Calculated properties

With DFT (PBEsol), we obtain for a neutral As vacancy (V_As) (5-fold site) in orthorhombic molybdenum diarsenide (space group Cmc21) (36-atom supercell, As-rich conditions) an E_form of 3.0 eV.
With HSE06 hybrid DFT, we obtain for a neutral Pd vacancy (V_Pd) (site 4 of 7) in orthorhombic Fe3Pd13 (space group Amm2) (32-atom supercell, Pd-rich conditions) (remark: doubtful: it includes the strain energy of another functional's geometry) an E_form of 1.5 eV.
With PET-OMAD-S (machine-learned potential), we obtain for a neutral Ge-on-Sn antisite defect (Ge_Sn) (next to 4 Ge) in triclinic Sn2Si5C2Ge5 (space group P1) (28-atom supercell, referenced to the pure elements) an E_form of -0.5 eV.
Calculations on a neutral Co-on-Y antisite (17-fold site) in Y3Co2Al9 (space group C2/m) (28-atom cell, from the pure elements) with DFT-LDA (remark: doubtful: it includes the strain energy of another functional's geometry) yield an E_form of 2.8 eV.
Calculations on a neutral Ni vacancy in V2FeNiSn2 (space group I-42d) (24-atom cell, from the pure elements) with DFT (PBEsol) yield an E_form of 1.9 eV.
Calculations on a neutral Ge-on-Se antisite defect (Ge_Se) (site 5 of 5) in trigonal Sn3Ge2Se10 (space group P-3m1) (45-atom supercell, referenced to the pure elements) with rVV10 yield an E_form of -0.9 eV.
With r2SCAN meta-GGA, we obtain for a neutral Mg-on-La antisite defect (Mg_La) in tetragonal MgLa2Sn9 (space group P4/mmm) (24-atom supercell, referenced to the pure elements) an E_form of 2.6 eV.
With PET-OMat-S (machine-learned potential), we obtain for a neutral N vacancy (V_N) (next to 2 Ti and 4 Zr) in orthorhombic Zr3TiN4 (space group Cmmm) (32-atom supercell, referenced to the pure elements) an E_form of 3.0 eV.
Calculations on a neutral Ta vacancy in TaAgS2 (space group P63/mmc) (32-atom cell, from the pure elements) with HSE06 hybrid DFT (remark: doubtful: it includes the strain energy of another functional's geometry) yield an E_form of 5.1 eV.
Calculations on a neutral Ge vacancy (V_Ge) in a sheet of germanium(II) telluride (36-atom supercell, Ge-rich conditions) with HSE06 hybrid DFT (remark: doubtful: it includes the strain energy of another functional's geometry) yield an E_form of 1.0 eV.
With PET-MAD-S 1.6 (machine-learned potential), we obtain for a neutral Hf vacancy (V_Hf) (site 3 of 3) in rhombohedral Hf6C5 (space group R-3m) (33-atom supercell, C-rich conditions) an E_form of 3.3 eV.
Calculations on neutral H in an interstitial position (H_i) in trigonal CaInAlF6 (space group P312) (27-atom supercell, referenced to the pure elements) with r2SCAN meta-GGA yield an E_form of 1.5 eV.
Calculations on a neutral Al-on-Sb antisite defect (Al_Sb) (next to 1 Al and 3 Ga) in rhombohedral Ga4Al3Sb7 (space group R3) (28-atom supercell, referenced to the pure elements) with GAM (remark: doubtful: it includes the strain energy of another functional's geometry) yield an E_form of 2.8 eV.
Calculations on a neutral O vacancy (V_O) (next to 4 Sc) in cubic Sc2Ir2O7 (space group Fd-3m) (44-atom supercell, referenced to the pure elements) with DFT (PBEsol) yield an E_form of 4.6 eV.
Calculations on a neutral N vacancy (site 1 of 2) in β-Si3N4 (space group P63/m) (28-atom cell, N-rich) with DFT (PBEsol) yield an E_form of 5.8 eV.
With r2SCAN+SOC, we obtain for a neutral Y vacancy (V_Y) in cubic YZrZn4 (space group F-43m) (24-atom supercell, referenced to the pure elements) an E_form of 1.8 eV.
With PET-MAD-S 1.6+D3(BJ) (machine-learned potential), we obtain for neutral F in an interstitial position (F_i) in monoclinic Pt3SnSeS7 (space group Cm) (24-atom supercell, referenced to the pure elements) an E_form of -1.0 eV.
With r2SCAN+D3(BJ), we obtain for a neutral Pt vacancy (V_Pt) (next to 3 Se and 3 Te) in trigonal TiPt2Se3Te3 (space group P3m1) (36-atom supercell, referenced to the pure elements) an E_form of 2.8 eV.
With DFT-LDA, we obtain for neutral H in an interstitial position (H_i) in cubic Ba4SrSn3O12 (space group Im-3m) (40-atom supercell, referenced to the pure elements) (remark: doubtful: it includes the strain energy of another functional's geometry) an E_form of -2.0 eV.
Calculations on a neutral Se-on-Te antisite defect (Se_Te) (site 2 of 4) in monoclinic In6GaTe4Se3 (space group Cm) (42-atom supercell, referenced to the pure elements) with HSE06 hybrid DFT (remark: doubtful: it includes the strain energy of another functional's geometry) yield an E_form of -0.2 eV.
Calculations on a neutral O vacancy in POF (space group P21) (36-atom cell, from the pure elements) with rVV10 yield an E_form of 3.8 eV.
Calculations on a neutral O vacancy (site 1 of 2) in CuAsO4 (space group C2/c) (36-atom cell, from the pure elements) with DFT (PBEsol) yield an E_form of 1.9 eV.
Calculations on a neutral Co vacancy (V_Co) in tetragonal HfCoGe (space group P4/nmm) (24-atom supercell, referenced to the pure elements) with r2SCAN-L (remark: doubtful: it includes the strain energy of another functional's geometry) yield an E_form of 1.1 eV.
Calculations on a neutral Sr vacancy in Sr2La4Sn3O2 (space group I4/mmm) (33-atom cell, from the pure elements) with HSE06 hybrid DFT (remark: doubtful: it includes the strain energy of another functional's geometry) yield an E_form of 3.5 eV.